Calculated properties

[r2SCAN with a full core hole] low-density a-InGaZnO4 model with ρ = 5.53 g·cm⁻³, O atom (neighbours Ga at 1.81 Å (which has 4 O), Zn at 1.92 Å (4 O), In at 2.17 Å (4 O); 3.32 Å from the defect) at an O vacancy (charge 0; the missing O was bonded to 2 In and 1 Ga; nearest metals In at 1.5 Å, Ga at 1.7 Å, In at 2.5 Å, Zn at 3.2 Å and In at 3.5 Å) (remark: such values missed their lab check; a learned potential made the glass): O K-edge XANES onset shift (same atom, with defect minus without) = -0.14 eV, defect-induced shift of the same atom's O K-edge absorption centroid = -0.16 eV